At the HSE06 level, Hf2 Mn1 (space group I4/mmm) (remark: without LO-TO splitting) shows an ω$_{max}$(Γ) of 225 1/cm.
At the r2SCAN level, beta-Al2TiO5 (space group Cmcm) (+2% uniaxial strain along [001]) (remark: without LO-TO splitting) shows an ω$_{max}$(Γ) of 886 1/cm.
According to r2SCAN, Ag1 Al2 Cu1 (space group I-4m2) (remark: without LO-TO splitting) has an ω$_{max}$(Γ) of 322 1/cm.
According to PBEsol, S3 Te4 Zn7 (space group Imm2) (remark: without LO-TO splitting) has an ω$_{max}$(Γ) of 322 1/cm.
At the PBEsol level, As2 Hf1 Sn2 Zr1 (space group P4mm) (remark: without LO-TO splitting) shows an ω$_{max}$(Γ) of 232 1/cm.
According to LDA, Mg1 Pt2 Y1 (space group Fm-3m) (remark: without LO-TO splitting) has an ω$_{max}$(Γ) of 250 1/cm.
According to PET-MAD-S 1.6 (machine-learned potential), Au1 Ba1 Bi1 Sr1 (space group F-43m) (remark: without LO-TO splitting) has an ω$_{max}$(Γ) of 99 1/cm.
According to MACE-MPA-0 (machine-learned potential), Al1 O6 Pb2 Ta1 (space group P4/mmm) (remark: without LO-TO splitting) has an ω$_{max}$(Γ) of 676 1/cm.